DFT results

| compound | system | functional | remark | binding energy E$_b$ of the nitrogen 1s level with respect to the vacuum level of the surface without adsorbates (calibrated to one measured line) [eV] | N 1s relative binding energy (substrate line set to zero) [eV] | initial-state N 1s chemical shift referenced to the substrate signal [eV] | core-hole screening contribution to the N 1s BE shift relative to the substrate signal [eV] |
|---|---|---|---|---|---|---|---|
| NH$_2$/H-terminated AlN(10$\bar{1}$0) (one NH$_2$ on each top-layer Al, one H on each top-layer N) | surface N atom (bonded to H and Al, and to Sn of the adsorbate; accepting an H bond from N; level with the adsorbate-free surface's top heavy atom) beside the adsorbed product of the step N-H* + Sn(NMe2)4 → N-Sn(NMe2)3* + HNMe2, θ = 1.08 nm⁻² | r2SCAN ΔSCF on r2SCAN+rVV10 geometries | its lab check passed, but had no case like this; the product may have lower forms | 400.41 | -0.45 | -0.53 | 0.08 |